elemental silicon, N substitutional next to an Au substitutional (N_Si–Au_Si), charge +1, spin 1/2, about C1 symmetry, nucleus: Si with 4 Si at 2.35 to 2.36 Å, 3.76 Å from the atom with the most spin
functional: r²SCAN on HSE06 geometries
spin density integrated over the atom's Voronoi cell: 0.034 electrons

4H-carborundum, substitutional N impurity at the C site next to a substitutional F impurity at the C site (N_C–F_C), 4H polytype, charge +1, spin 1/2, on the hexagonal site of C and the quasi-cubic site of C, about C1 symmetry, nucleus: C with 4 Si at 1.86 to 1.90 Å, 1.86 Å from the atom with the most spin
functional: r²SCAN on HSE06 geometries
remark: this charge is never the stable one
spin density integrated over the atom's Voronoi cell: 0.053 electrons